- AgInTe$_{2}$ (silver indium telluride) (No. 160), (11$\bar{2}$0) plane strained biaxially by -2.4%: DFT-PBE average DOS within approximately ±0.2 eV of the Fermi level 0.444 states/eV per atom, average electron speed at the Fermi level 6.285 10⁵ m/s
- In$_{3}$GaAl$_{2}$P$_{6}$ (indium gallium aluminum phosphide) (No. 156): DFT-PBEsol second-order elastic constant C$_{13}$ 41.65 GPa, second-order elastic constant C$_{33}$ 147.6 GPa, second-order elastic constant C$_{44}$ 33.64 GPa, Poisson's ratio from the Hill-averaged bulk and shear moduli 0.281, empirical-model Hv 5.803 GPa, polycrystalline longitudinal sound velocity 5.640 km/s
- ordered Ge$_{0.3}$Si$_{0.7}$ (No. 44), (001) plane strained biaxially by +3%: GFN1-xTB (tight binding) computed E$_{g}$ 0.21 eV; vs measured: Ge0.3Si0.7 (alloy, amorphous): optical gap 1.5 eV (film, hydrogenated (a-Si1-xGex:H))
- beta-Pb3P2O8 (R-3m), +3% biaxial strain in the (11-20) plane: rev-vdW-DF2 conduction-band effective mass 0.55 m_0
- YScAl$_{2}$N$_{4}$ (yttrium scandium aluminum nitride) (No. 10), (001) plane strained biaxially by -1.5%: DFT (LDA) V/N 10.1 Å³/atom
- ScVSi$_{2}$ (scandium vanadium silicide) (No. 26), +4.5% [001] uniaxial strain, lateral dimensions fixed: WC average DOS within approximately ±0.2 eV of the Fermi level 0.435 states/eV per atom
- Bi$_{6}$Se$_{2}$Te$_{7}$ (No. 12): rev-vdW-DF2 ΔH$_{f}$ -0.25 eV atom⁻¹
- alpha-AlLiO$_{2}$ (No. 166), (0001) plane strained biaxially by +1.5%: r2SCAN+D3(BJ) conduction-band effective mass 0.51 m_0
- ordered Zn$_{0.5}$Cd$_{0.5}$CO$_{3}$ (No. 148): DFT (LDA) conduction-band effective mass 0.74 m_0
- CuZrMoO$_{6}$ (copper zirconium molybdenum oxide) (No. 102): DFT-PBEsol ΔH$_{f}$ -2.12 eV atom⁻¹
- LiBiSn$_{2}$O$_{6}$ (lithium bismuth tin oxide) (No. 146), at 4 gigapascals: DFT-PBE conduction-band effective mass 0.95 m_0
- 1T-SSeSn: rev-vdW-DF2 bulk modulus 34 GPa